Computed values

I41/a BaWO4(001) on Cmc21 SrBi2Ta2O9(100) by r²SCAN+rVV10 -> smallest cross-interface atomic separation 2.39 angstrom, interfacial dipole energy -1.20 eV
crystalline CrPt on amorphous HfO2 by r2SCAN meta-GGA (remark: a learned potential made the glass) -> workfunction of the detached gate metal 4.880 eV, ideal work of separation with unrelaxed surfaces 2.486 J/m^2
Ru2Si–AlN(000-1) interface by r2SCAN meta-GGA -> specific interface energy γi 2.29 J/m^2
SrHf0.5Sn0.5O3/K0.5Ag0.5TaO3 on K0.5Ag0.5TaO3(001) by a dielectric-dependent hybrid + spin-orbit coupling (remark: this method failed a lab check: barrier for electrons) -> electron barrier from SrHf0.5Sn0.5O3 into K0.5Ag0.5TaO3 -2.616 eV
tetragonal MgF2(110) with a tetragonal AlInAs2(100) [zincblende (110)] overlayer by r²SCAN+rVV10 -> W_sep 0.45 J/m^2, smallest cross-interface atomic separation 1.87 angstrom, interfacial dipole energy 0.41 eV
I-4 Cu2ZnGeTe4(001) on Fm-3m CrN(100) by r²SCAN+rVV10 -> W_sep 1.18 J/m^2, smallest cross-interface atomic separation 1.98 angstrom, interfacial dipole energy 1.18 eV
V3Pd–c-BN(001) interface by r²SCAN with HSE06 band edges (remark: this method failed its lab check) -> barrier height ΦBn 3.35 eV, barrier height ΦBp 2.43 eV
Hf2Cu–H-terminated diamond(110) interface by r2SCAN meta-GGA -> specific interface energy γi 1.09 J/m^2
hexagonal V2AlC(0001) on top of trigonal ThCu2P2(0001) by r²SCAN+rVV10 with HSE06 band edges (remark: this method failed a lab check: a barrier's change between two metals on one substrate) -> barrier height ΦBn 0.00 eV, barrier height ΦBp 0.35 eV
ZrCr2–3C-SiC(100) interface by r2SCAN meta-GGA -> specific interface energy γi 1.78 J/m^2
Pmn21 Cu3AsS4(110) on Fm-3m ScN(100) by r²SCAN+rVV10 -> W_sep 0.58 J/m^2, smallest cross-interface atomic separation 1.93 angstrom, interfacial dipole energy 0.84 eV
crystalline TaC on HfSiO4, interfacial oxygen 4.5 nm⁻² by r²SCAN with HSE06 band edges (remark: a learned potential made the glass; doubtful) -> barrier height ΦBp 2.645 eV
ErSi–AlN(10-10) interface by r2SCAN meta-GGA -> specific interface energy γi 1.28 J/m^2
Pd substituting for Ti at the C49-TiSi2(131)/Si(111) interface, 1.3×10¹⁴ per cm² by HSE06 hybrid DFT (remark: another sort of site lies lower; a nearly equal site gives another shift; an idealized interface; the same calculation in r2SCAN failed its lab check) -> segregation energy referenced to the C49-TiSi2 interior (negative favours the interface) -1.81 eV, n-type SBH modulation by the interfacial dopant, relative to the undoped contact -0.18 eV
amorphous SiO2/largely crystalline HfO2 stack with an Al–Ho oxide layer (50% Al, 50% Ho) at a total cation areal density of 10.9×10¹⁴ cm⁻² by r2SCAN meta-GGA (remark: a learned potential made the glass; this method failed its lab check) -> change in threshold voltage -0.282 V, change in thickness on adding the layer 3.296 angstrom, relative energy per cation (crystalline oxide = 0) 0.136 eV
tetragonal V3B2(201) on top of orthorhombic Bi2MoO6(100) by r²SCAN+rVV10 with HSE06 band edges (remark: this method failed a lab check: a barrier's change between two metals on one substrate) -> barrier height ΦBn 0.17 eV, barrier height ΦBp 2.88 eV
I-42d SiO2(101) on R-3m YOF(0001) by r²SCAN+rVV10 -> W_sep 0.38 J/m^2, smallest cross-interface atomic separation 1.63 angstrom, interfacial dipole energy 1.40 eV
1L-HfS2 on an Au(111) electrode by r²SCAN+rVV10 -> work of separation without relaxation 0.538 J/m^2, vertical distance between the monolayer and the surface 2.809 angstrom, contact work function 5.305 eV, change in vacuum level upon adsorption of the 2D material -0.174 eV
rock salt-structured KBr(110) with a Cr(110) overlayer by r²SCAN+rVV10 -> interface distance d_int 2.53 angstrom
cubic InP(110) with a cubic ZnSe(110) overlayer by r²SCAN+rVV10 -> W_sep 1.36 J/m^2, min. cross-interface atomic distance 2.33 angstrom, dipole at the interface 0.11 eV
α-FeSi2 on CdS(0001) by r2SCAN meta-GGA -> specific interface energy γi 1.46 J/m^2
cubic Ca3SnO(100)/orthorhombic NdBO3(101) by r²SCAN+rVV10 with HSE06 band edges (remark: 4f levels left out) -> hole barrier from Ca3SnO into NdBO3 5.56 eV, electron barrier from NdBO3 into Ca3SnO -0.62 eV
pseudobrookite-structured Ta3N5(110) with a Mo(110) overlayer by r²SCAN+rVV10 (remark: this method failed its lab check) -> W_sep 2.79 J/m^2, work of adhesion Wad (at most 2γ_metal) 2.79 J/m^2, Young's contact angle 100 °
TiAl–ZnTe(001) interface by r²SCAN with HSE06 band edges (remark: this method failed a lab check: a barrier's change between two contacts on one III–V crystal; this method failed a lab check: a barrier's change between two nitrides or other such compounds on Si or Ge) -> barrier height ΦBn 1.30 eV, barrier height ΦBp 0.66 eV